Calculations on Ga2HfMn6Sn4 [P6/mmm] with r2SCAN meta-GGA yield an atomic volume of 17.8 Å3/atom.